Calculated properties

LAK on r2SCAN geometries gives an O atom (bonded to 1 In, 1 Ga and 2 Zn; to 1 In, 1 Ga and 1 Zn without the defect; 3.03 Å from the defect) at interstitial H (charge +1; as a hydroxyl; nearest metals Zn at 2.3 Å, Ga at 2.4 Å, In at 2.6 Å, Ga at 3.0 Å and In at 3.0 Å) in amorphous indium gallium zinc oxide with an atomic ratio of In:Ga:Zn = 3:2:1 (remark: such values missed their lab check; a learned potential made the glass; the sign means little, as η is near 1) a NQCC C_Q for ¹⁷O of -2.39 MHz. r2SCAN gives an O atom (bonded to 2 In and 1 Ga; 3.49 Å from the defect) at an O vacancy holding one H (charge +1; as H on metal; the missing O was bonded to 1 In and 2 Ga; nearest metals Ga at 1.9 Å, In at 2.3 Å, Ga at 2.5 Å, Ga at 2.8 Å and Ga at 3.5 Å) in amorphous In-Ga-O with In:Ga = 1:2 (remark: such values missed their lab check; a learned potential made the glass) a NQCC C_Q for ¹⁷O of 4.84 MHz and an asymmetry parameter η of the electric field gradient tensor of 0.36. HSE06 on r2SCAN geometries predicts that an O atom (bonded to 1 In, 1 Ga and 2 Zn; 3.69 Å from the defect) at an O vacancy holding two H (charge 0; as two H on metals; the missing O was bonded to 2 In and 2 Zn; nearest metals In at 2.0 Å, Zn at 2.1 Å, Zn at 2.2 Å, In at 2.9 Å and Ga at 3.1 Å) in amorphous indium gallium zinc oxide with an atomic ratio of In:Ga:Zn = 1:1:4 (remark: such values missed their lab check; a learned potential made the glass) has a NQCC C_Q for ¹⁷O of 3.13 MHz. LAK on r2SCAN geometries predicts that an O atom (bonded to 2 Ga and 1 Zn; to 1 In, 1 Ga and 1 Zn without the defect; 2.60 Å from the defect) at interstitial H (charge -1; as H on metal; nearest metals Zn at 1.8 Å, In at 1.9 Å, Ga at 2.9 Å, Zn at 2.9 Å and In at 3.1 Å) in amorphous In-Ga-Zn oxide (In:Ga:Zn = 1:4:1) (remark: such values missed their lab check; a learned potential made the glass; usually not the lowest form at this charge; the sign means little, as η is near 1) has a NQCC C_Q for ¹⁷O of 4.59 MHz. LAK on r2SCAN geometries predicts that an O atom (bonded to 3 Zn; 2.51 Å from the defect) at an O vacancy holding one H (charge -1; as H on metal; the missing O was bonded to 2 Ga and 1 Zn; nearest metals Ga at 1.7 Å, Ga at 2.0 Å, Zn at 2.2 Å, Ga at 3.6 Å and Ga at 3.6 Å) in amorphous Ga-Zn oxide (Ga:Zn = 1:1) (remark: such values missed their lab check; a learned potential made the glass; metals trap two of the electrons) has a NQCC C_Q for ¹⁷O of 3.46 MHz. r2SCAN with semicore states gives an O atom (bonded to 3 In and 1 Zn at 2.04 to 2.45 Å) in amorphous In-Zn-O with In:Zn = 5:1 (defect-free, quenched sample 4) (remark: such values missed their lab check; a learned potential made the glass) a NQCC C_Q for ¹⁷O of 4.33 MHz. HSE06 on r2SCAN geometries predicts that an O atom (bonded to 3 In and 1 Ga; 2.69 Å from the defect) at an O vacancy holding two H (charge 0; as two H on metals; the missing O was bonded to 3 In; nearest metals In at 2.1 Å, In at 2.2 Å, In at 2.2 Å, In at 3.0 Å and In at 3.4 Å) in amorphous indium gallium zinc oxide with an atomic ratio of In:Ga:Zn = 4:1:1 (remark: such values missed their lab check; a learned potential made the glass) has a NQCC C_Q for ¹⁷O of -2.73 MHz. r2SCAN predicts that an O atom (bonded to 1 In and 2 Zn; to 2 In and 2 Zn without the defect; 3.38 Å from the defect) at interstitial H (charge -1; as a hydroxyl; nearest metals Zn at 2.3 Å, In at 2.4 Å, Zn at 2.5 Å, Zn at 2.6 Å and In at 3.1 Å) in amorphous In-Zn-O with In:Zn = 1:2 (remark: such values missed their lab check; a learned potential made the glass; it may ionize in a larger cell; metals trap two of the electrons, and in HSE06 such forms are almost never as stable as charge +1; includes a lasting rearrangement of the glass) has a NQCC C_Q for ¹⁷O of 5.10 MHz and an asymmetry parameter η of the electric field gradient tensor of 0.50. r2SCAN gives an O atom (bonded to 3 In and 1 Ga; 3.65 Å from the defect) at an O vacancy (charge 0; the missing O was bonded to 2 In and 2 Ga; nearest metals Ga at 1.3 Å, In at 1.9 Å, In at 2.2 Å, Ga at 2.6 Å and Ga at 3.6 Å) in amorphous In-Ga oxide (In:Ga = 1:1) (remark: such values missed their lab check; a learned potential made the glass) a NQCC C_Q for ¹⁷O of -3.30 MHz and an asymmetry parameter η of the electric field gradient tensor of 0.59. r2SCAN predicts that an O atom (bonded to 2 In and 2 Ga; to 2 In and 1 Ga without the defect; 2.93 Å from the defect) at an O vacancy with one H 2.9 Å away (charge -1; as H on metal; the missing O was bonded to 2 In, 1 Ga and 1 Zn; the metals nearest to the vacant site are Ga at 1.6 Å, In at 1.9 Å, Zn at 2.3 Å, In at 2.3 Å and Zn at 3.0 Å) in amorphous In-Ga-Zn oxide (In:Ga:Zn = 2:1:1) (remark: such values missed their lab check; a learned potential made the glass; it may ionize in a larger cell; metals trap two of the electrons, and in HSE06 such forms are almost never as stable as charge +1) has a NQCC C_Q for ¹⁷O of -2.24 MHz and an asymmetry parameter η of the electric field gradient tensor of 0.49. r2SCAN predicts that an O atom (neighbours Ga at 1.85 Å (which has 4 O), In at 2.14 Å (5 O), In at 2.18 Å (5 O); 2.61 Å from the defect) at an O vacancy (charge 0; the missing O was bonded to 3 In and 1 Ga; nearest metals In at 1.5 Å, In at 2.4 Å, Ga at 2.5 Å, In at 2.6 Å and In at 2.8 Å) in amorphous In-Ga oxide (In:Ga = 3:1) (remark: such values missed their lab check; a learned potential made the glass; it may ionize in a larger cell; includes a lasting rearrangement of the glass) has a NQCC C_Q for ¹⁷O of 4.96 MHz and an asymmetry parameter η of the electric field gradient tensor of 0.39. LAK on r2SCAN geometries predicts that an O atom (bonded to 3 In and 1 Zn; 2.60 Å from the defect) at an O vacancy holding one H (charge -1; as H on metal; the missing O was bonded to 2 In and 2 Zn; nearest metals Zn at 1.5 Å, In at 1.7 Å, Zn at 2.1 Å, In at 2.5 Å and In at 3.5 Å) in amorphous indium gallium zinc oxide with an atomic ratio of In:Ga:Zn = 2:1:3 (remark: such values missed their lab check; a learned potential made the glass; it may ionize in a larger cell; metals trap two of the electrons, and in HSE06 such forms are almost never as stable as charge +1) has a NQCC C_Q for ¹⁷O of 2.60 MHz. HSE06 on r2SCAN geometries gives an O atom (bonded to 2 In and 1 Ga; 3.81 Å from the defect) at an O vacancy with one H 2.3 Å away (charge +1; as H on metal; the missing O was bonded to 1 In, 1 Ga and 1 Zn; the metals nearest to the vacant site are In at 2.1 Å, Zn at 2.4 Å, Ga at 3.3 Å, In at 3.5 Å and Zn at 3.7 Å) in low-density a-InGaZnO4 model with ρ = 5.24 g·cm⁻³ (remark: such values missed their lab check; a learned potential made the glass; includes a lasting rearrangement of the glass) a NQCC C_Q for ¹⁷O of 4.66 MHz. HSE06 on r2SCAN geometries predicts that an O atom (bonded to 2 In and 2 Zn; 3.39 Å from the defect) at an O vacancy (charge +2; the missing O was bonded to 2 In and 2 Zn; nearest metals In at 2.4 Å, In at 2.5 Å, Zn at 2.6 Å, Zn at 2.6 Å and Zn at 3.4 Å) in amorphous In-Zn-O with In:Zn = 1:5 (remark: such values missed their lab check; a learned potential made the glass) has a NQCC C_Q for ¹⁷O of 4.32 MHz. LAK on r2SCAN geometries predicts that an O atom (bonded to 3 Ga; 3.42 Å from the defect) at an O vacancy (charge +2; the missing O was bonded to 3 Ga; nearest metals Ga at 1.6 Å, Ga at 2.2 Å, Ga at 2.6 Å, Ga at 3.3 Å and Ga at 3.4 Å) in amorphous Ga-Zn-O with Ga:Zn = 5:1 (remark: such values missed their lab check; a learned potential made the glass; includes a lasting rearrangement of the glass; the sign means little, as η is near 1) has a NQCC C_Q for ¹⁷O of 4.26 MHz. LAK on r2SCAN geometries gives an O atom (bonded to 2 In and 1 Ga at 1.86 to 2.11 Å) in amorphous In-Ga-O with In:Ga = 2:1 (defect-free, quenched sample 6) (remark: such values missed their lab check; a learned potential made the glass) a NQCC C_Q for ¹⁷O of 4.32 MHz.